Computed values

formula, symmetry, case, method, remark, result
beta-Ga2O3, "C2/m, #12", "defect pair of C replacing O and Zr replacing Ga (C_{O}–Zr_{Ga}), ground-state configuration in each charge state", DD-r2SCAN, the pair may not be bound; not checked against measurements, "charge-state +1 relaxation volume, Fermi level pinned to the valence band edge 11.8 Å³; relaxation volume for q = +1, E_F at the CBM 19.0 Å³; dΔE_f/dε for (001) in-plane biaxial strain (positive in tension), q = +1, ε_F = 0 at the VBM -393 meV/%; dE_f/dε (uniaxial stress ∥ [100], tensile ε > 0, q = +1, E_F = E_VBM) -142 meV/%"
tetragonal (P42/nmc) HfO2 with Mg on 3.12% of the cation sites and Mo on 3.12% of the cation sites, -, "stress-free, one quasi-random Hf30MgMoO64 cell", DFT-HSE06, "not checked against measurements; the tetragonal cell is distorted, and is tetragonal only on average", smallest of the three pseudocubic lattice parameters 5.063 angstrom; median of the three pseudocubic lattice parameters 5.068 angstrom; largest of the three pseudocubic cell lengths 5.198 angstrom
N1 Sc1, "Fm-3m, #225", fully relaxed (111)[11-2] shear deformation, DFT-r2SCAN, -, ε_⊥ (normal to the slip plane) at shear strain γ = 1.4% 0.0 %; ε_⊥ (normal to the slip plane) at shear strain γ = 3.5% 0.1 %; ε_⊥ (normal to the slip plane) at shear strain γ = 7% 0.4 %
amorphous HfO2 on amorphous SiO2, -, Hf atom (bonded to 5 O at 1.95 to 2.12 Å; 4.5 Å from the defect's centre; 1.3 Å into the amorphous HfO2 from the interface) at an O vacancy with added H (charge +3; 0.9 Å into the amorphous HfO2 from the interface) in a stack, PBEsol ΔSCF on HSE06 geometries, atoms' shifts narrowly missed their lab check; one small model of the interface; includes a wider rearrangement of the stack; atoms move off their sites; the passivant doesn't stay bonded at the defect; the frozen core made Hf's shifts 21% too large in test molecules, "Hf 4f binding energy shift relative to the average inside the defect-free amorphous HfO2 0.89 eV; Hf 4f ΔBE (initial-state part, ref. mean BE inside a-HfO2 without the defect) 0.78 eV; final-state contribution to the Hf 4f core-level shift relative to the mean line inside defect-free amorphous HfO2 0.11 eV"
a-ZnSnO3, -, "reaction Sn-O + H2O → Sn-OH + H-O of one molecule with one Sn-O bond, low-product bond of 2.29 Å, the attacked Sn in 6-fold O coordination, the leaving O linked to 2 Zn and 2 Sn at 97°, 102° and 133° to the bond", r2SCAN+rVV10, a learned potential made the glass; other bonds change too; the attacked bond doesn't fully break, ZPE correction to the barrier measured from the separated reactants (free gas and empty glass) 0.00 eV; ZPE correction to ΔE_rxn (relative to the separated gas molecule and glass) 0.08 eV
"antipolar orthorhombic (Pbca) Hf0.75Zr0.25O2 doped with 6.25 cat.% Ba, charge-compensated by oxygen vacancies on 3.12% of the O sites", -, "relaxed lattice parameters and positions (zero stress), one Hf23Zr7Ba2O62 SQS, no configurational averaging", DFT-r2SCAN, not checked against measurements, smallest of the three pseudocubic lattice parameters 5.017 angstrom; median of the three pseudocubic lattice parameters 5.134 angstrom; largest of the three pseudocubic cell lengths 5.289 angstrom
reaction MoCl4(g) + 6 Si2Cl6(g) → MoSi2(s) + 10 SiCl4(g), -, -, ωB97M-V with measured sublimation enthalpies and rev-vdW-DF2's formation energy of the solid, this method missed its lab check, ΔH_298K for the reaction -6.28 eV
NH2O⁻-mediated Si–Ge bond scission in the SiGe model cluster SiH(GeH3)2-GeH3 in water, -, "3 added explicit waters, c(etchant) = 1 mol/L, along the associative path", LC-ωPBE-D3(BJ)/SMD//B3LYP-D4, this method missed its lab check, "reactant-complex free energy at 25 °C, referenced to the free reactants 27.2 kJ mol⁻¹; ΔG for forming the first intermediate, an adduct, from the separate reactants at 25 °C 16.5 kJ mol⁻¹; ΔG(separated reactants → Int2) at 25 °C, with the bond cleaved and a new substituent on the central atom 39.8 kJ mol⁻¹; ΔG(TS3, H transfer) vs. separated reactants at 25 °C 77.9 kJ mol⁻¹; product-complex free energy at 25 °C, referenced to the free reactants -24.5 kJ mol⁻¹"
amorphous In-Zn oxide (In:Zn = 1:2), -, "In atom (bonded to 6 O at 2.09 to 2.53 Å), defect-free, quenched sample 7", LAK on r2SCAN geometries, "such values missed their lab check, which had only other elements; a learned potential made the glass", ¹¹⁵In quadrupole coupling C_Q (eQV_zz/h) 360 MHz
amorphous In-Ga oxide (In:Ga = 2:1), -, "O atom (bonded to 3 In at 2.01 to 2.03 Å), defect-free, quenched sample 6", LAK on r2SCAN geometries, such values missed their lab check; a learned potential made the glass, ¹⁷O quadrupolar coupling constant C_Q 4.84 MHz
rutile SnO2, P42/mnm, "Ga on Sn's site next to interstitial H, charge +1, spin 1/2, about C1 symmetry, nucleus: Sn with 6 O at 2.06 to 2.08 Å, 4.67 Å from the atom with the most spin", PBEsol on HSE06 geometries, the isotropic part lacks core polarization, Fermi contact term of the ¹¹⁹Sn hyperfine interaction 29.5 MHz; anisotropic part (A∥ − a)/2 of the ¹¹⁹Sn hyperfine interaction 0.40 MHz
a single Ta adatom on W(110) under 3% of biaxial compression, -, -, transition-state theory on PBEsol with r2SCAN+rVV10's prefactor, not checked against measurements, jump rate per path along the easiest diffusion direction at 25 °C 1.5 s⁻¹; jump rate per path along the easiest diffusion direction at 100 °C 380 s⁻¹; jump rate per path along the easiest diffusion direction at 250 °C 220000 s⁻¹; jump rate per path along the easiest diffusion direction at 400 °C 7.2e+06 s⁻¹
Si3N4/Si(001) interface, -, N atom (bonded to 3 Si at 1.68 to 1.72 Å; 3.4 Å from the defect's centre; 3.8 Å into the amorphous Si3N4 from the other interface) at interstitial H (charge +1; 4.2 Å into the amorphous Si3N4 from the interface) in a stack, HSE06 ΔSCF, atoms' shifts narrowly missed their lab check; one small model of the interface, N 1s binding energy shift relative to the average inside the defect-free amorphous Si3N4 0.33 eV
HCOOH* dissociation into HCO* and OH* on Pt(111), -, -, r2SCAN+rVV10//rev-vdW-DF2, the same calculation in rev-vdW-DF2 missed its lab check, "transition-state energy relative to the adsorbed reactant 0.71 eV; transition-state level on the energy profile, with the gas-phase reactant as zero -0.11 eV"
otherwise clean GaSb(110), -, "reaction CH3* + H* → CH4(g) (recombinative desorption) at two top atoms that face each other across a trough (Ga-CH3 and Sb-H), 1.58 nm² cell", r2SCAN+rVV10, this method missed its lab check on barriers, activation energy 1.05 eV; activation energy of the reverse reaction starting from the adsorbed products 1.97 eV
aqueous reaction H2O + H16Ge10O2 (SMILES [OH][Ge]1([OH])[GeH]2[GeH2][GeH]3[GeH2][GeH]([GeH2]2)[GeH2][GeH]1[GeH2]3) → H18Ge10O3 (SMILES [OH][Ge]([OH])([OH])[GeH]1[GeH2][GeH]2[GeH2][GeH2][GeH2][GeH]([GeH2]2)[GeH2]1), -, "1 M in pure H2O, no dissociation, no explicit solvent waters", LC-ωPBE-D3(BJ)/SMD//B3LYP-D4, checked against only a few measurements, ΔG at 25 °C 24.4 kJ mol⁻¹